With r2SCAN+rVV10, we obtain for tetragonal InGaP$_2$(100) [zincblende (110)] deposited on cubic GaAs(110) a work of separation of 1.84 J/m², a shortest distance across of 2.35 Å and an interface dipole of 0.176 eV.
With r2SCAN+rVV10 with HSE06 band edges, we obtain for F-43m SiC(110) on R-3m Sb2Te2Se(0001) a valence offset (film less substrate) of -0.977 eV and a conduction offset (film less substrate) of 1.04 eV.